We ran DFT-PBEsol on substitutional Ni on the Si site in 3C-SiC (defect charge -1, spin magnetic moment 3 μ_B) (remark: its small supercell probably lowers the symmetry; from a small supercell, whose images affect the defect strongly) and found that its on-site spring constant k_min of nickel in the most compliant direction is 13.3 eV/Å², its on-site IFC of Ni (intermediate axis) is 13.3 eV/Å² and its on-site force constant of Ni along the stiffest direction is 13.5 eV/Å².
We ran DFT (r2SCAN) on substitutional Ni on the In site in bixbyite In2O3 (In position of site symmetry S6, defect charge +1) and found that its on-site spring constant k_min of nickel in the most compliant direction is 24.0 eV/Å², its on-site IFC of Ni (intermediate axis) is 25.8 eV/Å² and its on-site force constant of Ni along the stiffest direction is 25.8 eV/Å².